Computed values

Task: estimate the optB88-vdW//r2SCAN+rVV10 result for the reaction HfCp(NMe2)3 → C11H22HfN3* + H* (by C-H scission; HfCp(NMe2)3 = (cyclopentadienyl)tris(dimethylamido)hafnium) on clean (100) facet of Cu (1.01 nm² periodic slab model) (remark: r2SCAN+rVV10 missed its lab check on barriers; crowded by its periodic images).
Answer: TS energy relative to separated reactants -0.07 eV

Q: What does r2SCAN+rVV10 give for MoOCl4 adsorbed on OCH3-covered SiO2(101) in the α-cristobalite phase with an areal density of 4.9 OCH3/nm² (1.63 nm² periodic slab model)?
A: The minimum Mo(molecule)–O(surface) distance is 2.58 Å and the Bader charge of the adsorbate is -0.03 e.

Q: What does optB88-vdW//r2SCAN+rVV10 give for the reaction [C4H9S]* + HfCl4 → Cl* + [C4H9S]HfCl3* at a full inhibitor layer of butanethiol (bound by BuSH + OH* → C4H9S* + H2O; 3.8 per nm²) on (-111) facet of monoclinic HfO2 bearing 2.3 terminal and 2.3 bridging hydroxyl (OH) groups per square nanometer (1.31 nm² periodic slab model) (remark: not checked against measurements; in the adsorbed product the ligand only bridges to the surface)?
A: The reaction energy from the separated reactants to the adsorbed products is -1.58 eV.

Q: What does transition-state theory on optB88-vdW//r2SCAN+rVV10 give for bis(ethylcyclopentadienyl)ruthenium adsorbed on a full inhibitor layer of diethyl disulfide (bound by Et2S2 → 2 C2H5S*; 2.8 per nm²) on bare TiN(100) (1.78 nm² cell) (remark: not checked against measurements; its electronic state is in doubt; with estimated vibrations)?
A: The Arrhenius desorption activation energy of the intact molecule at 250 °C is 0.72 eV, the log10 k_des (k_des in s⁻¹) for desorption of the intact molecule at 150 °C is 9.7, the log10 k_des (k_des in s⁻¹) for desorption of the intact molecule at 250 °C is 11.3 and the log10 k_des (k_des in s⁻¹) for desorption of the intact molecule at 350 °C is 12.4.

Task: estimate the r2SCAN+rVV10 result for the reaction MoO2Br2 → MoO2Br2* (between the inhibitors) at a full inhibitor layer of butanethiol (bound by BuSH → C4H9S* + ½ H2; 6.1 per nm²), less one molecule per cell, on clean (110) facet of W (1.48 nm² periodic slab model) (remark: not checked against measurements; the adsorbed precursor is ionized, so this holds only at about one per cell; the inhibitors move aside, over an unknown barrier; the reference layer relaxed to a lower form; the top may be a constrained point on the way into the layer).
Answer: Ea from the adsorbed state 0.57 eV

Task: estimate the transition-state theory on optB88-vdW//r2SCAN+rVV10 result for the reaction Ru(tmm)(CO)3 → Ru(CO)3* + tmm* (Ru(tmm)(CO)3 = tricarbonyl(trimethylenemethane)ruthenium) on Ru(0001), with a full layer of H in fcc hollows (1.01 nm² cell, gas at 10 Pa) (remark: r2SCAN+rVV10 missed its lab check on sticking probabilities; another reaction may be faster; the product can fall back, so it assumes a further step that takes 1 s; the saddle may be that of another motion; with estimated vibrations).
Answer: log10(r_net / s⁻¹) per site at 150 °C, competing reactions neglected -21.3, log10(r_net / s⁻¹) per site at 250 °C, competing reactions neglected -19.9, log10(r_net / s⁻¹) per site at 350 °C, competing reactions neglected -18.9 and log10(r_net / s⁻¹) per site at 450 °C, competing reactions neglected -18.1

Task: estimate the rev-vdW-DF2//r2SCAN+rVV10 result for tetrakis(dimethylamido)hafnium adsorbed on a full inhibitor layer of aniline (bound by aniline → C6H6N* + H*; 2.7 per nm²) on bare amorphous Al2O3 (1.11 nm² cell) (remark: not checked against measurements; one patch of a glass that a learned potential made).
Answer: energy of molecular adsorption, with negative values meaning bound -1.04 eV